Calculated properties

Task: estimate the r2SCAN meta-GGA result for tetragonal Sr$_2$YPt$_4$In$_3$ (No. 115).
Answer: ρλ product along the least favorable axis 41.8 ×10⁻¹⁶ Ω m²

Q: What does r2SCAN meta-GGA give for hexagonal Hf$_3$Ti$_3$CoTe$_2$ (No. 189)?
A: The ρλ product along the least favorable axis is 80.1 ×10⁻¹⁶ Ω m².

Q: What does r2SCAN meta-GGA give for Ta4NiGa (I422)?
A: The ρλ product along the least favorable axis is 14.2 ×10⁻¹⁶ Ω m².

Q: What does r2SCAN meta-GGA give for monoclinic Ti$_2$Mn$_4$Ga$_3$C$_3$ (No. 15)?
A: The ρλ product along the least favorable axis is 36.1 ×10⁻¹⁶ Ω m² and the current spin polarization is 5 %.

Task: estimate the r2SCAN meta-GGA result for orthorhombic Ni$_{14}$PtAu (No. 38).
Answer: ρλ product along the least favorable axis 11.1 ×10⁻¹⁶ Ω m² and current spin polarization 54 %

Q: What does r2SCAN meta-GGA give for tetragonal CuAu$_4$Zn$_4$ (No. 139)?
A: The ρλ product along the least favorable axis is 9.89 ×10⁻¹⁶ Ω m².

Q: What does r2SCAN meta-GGA give for tetragonal LaPdGeP (No. 129)?
A: The ρλ product along the least favorable axis is 57.1 ×10⁻¹⁶ Ω m².

Task: estimate the r2SCAN meta-GGA result for tetragonal Nb$_2$VGe$_2$ (No. 127).
Answer: ρλ product along the least favorable axis 24.4 ×10⁻¹⁶ Ω m² and current spin polarization 51 %

Task: estimate the r2SCAN+U result for MnIn2SbO8 (Cmmm).
Answer: ρλ product along the least favorable axis 328 ×10⁻¹⁶ Ω m² and current spin polarization 97 %

Task: estimate the r2SCAN meta-GGA result for monoclinic Zr$_3$Ni$_2$Si$_4$ (No. 12).
Answer: ρλ product along the least favorable axis 30.8 ×10⁻¹⁶ Ω m²

Q: What does r2SCAN meta-GGA give for LaPdZn2Al (Imm2)?
A: The ρλ product along the least favorable axis is 17.4 ×10⁻¹⁶ Ω m².

Q: What does r2SCAN meta-GGA give for monoclinic Mg$_8$Pd$_2$Ag (No. 8)?
A: The ρλ product along the least favorable axis is 16.4 ×10⁻¹⁶ Ω m².

Q: What does r2SCAN meta-GGA give for Mg3ZrPd12 (P4/mmm)?
A: The ρλ product along the least favorable axis is 23.3 ×10⁻¹⁶ Ω m².

Task: estimate the r2SCAN meta-GGA result for Ca2Zn6Ge3 (P-62m).
Answer: ρλ product along the least favorable axis 59.6 ×10⁻¹⁶ Ω m²

Task: estimate the r2SCAN meta-GGA result for PdPt6Zn (P4/mmm).
Answer: ρλ product along the least favorable axis 7.73 ×10⁻¹⁶ Ω m²

Task: estimate the r2SCAN meta-GGA result for Y2Sc3Cu2 (C2/m).
Answer: ρλ product along the least favorable axis 62.2 ×10⁻¹⁶ Ω m²